Simulation summary

According to MACE-MPA-0 (machine-learned potential), Ag<sub>2</sub>Al<sub>2</sub>S<sub>3</sub>O (Pc) has a shear modulus (Hill average) of 14.09 GPa, a Young's modulus (Hill average) of 37.97 GPa, a highest zone-centre vibration of the computed cell of 912.2 cm⁻¹, an energy of mixing from AgAlO2 and AgAlS2 in the Pna21 structure of 15.45 meV/atom, a Poisson's ratio (Hill average) of 0.347 and a longitudinal speed of sound in a polycrystal of 3.981 km/s. According to PBEsol, ordered HgS<sub>0.25</sub>Se<sub>0.75</sub> (P-4m2) has a formation energy of -0.20 eV/atom. According to HSE06, OsCu<sub>5</sub> (Cmmm) has a bulk modulus of 165 GPa. According to PET-OMat-S (machine-learned potential), NbV<sub>5</sub>Sn<sub>2</sub> (P-4m2) has a formation energy of -0.06 eV/atom. According to r2SCAN, BeZn<sub>3</sub>S<sub>4</sub> (P-43m) has a volume of 18.2 Å³/atom. According to HSE06, KRbNa2Cd2Te4 (C222) has a calculated band gap of 1.81 eV. At the PBEsol level, CsRb2TeF (P4/mmm) shows a volume of 34.8 Å³/atom. According to PBEsol, Au<sub>2</sub>Al (I4/mcm) has a Drude plasma energy (mean over directions) of 6.520 eV, a Drude plasma energy (in the basal plane) of 5.348 eV, a Drude plasma energy (along c) of 8.387 eV, a resistivity times mean free path, ρλ (mean over directions) of 14.35 10⁻¹⁶ Ω m², a resistivity times mean free path, ρλ (in the basal plane) of 20.09 10⁻¹⁶ Ω m² and a resistivity times mean free path, ρλ (along c) of 9.128 10⁻¹⁶ Ω m². According to MACE-MPA-0 (machine-learned potential), HfPdZn2 (F-43m) has a lowest optical phonon at the zone centre (negative if imaginary) of 114.1 cm⁻¹. According to r2SCAN, PtPd6Ag (Fm-3m) has an electron-phonon coupling constant λ of 0.321 and an electrons' mean free path at 300 K of 7.162 nm. According to r2SCAN, TiRu<sub>4</sub>Pt (F-43m) (remark: without LO-TO splitting) has a highest zone-center phonon frequency of 336 cm-1. According to HISS, Rb2CaMgF6 (Fm-3m) has a lowest optical phonon at the zone centre (negative if imaginary) of 77.51 cm⁻¹.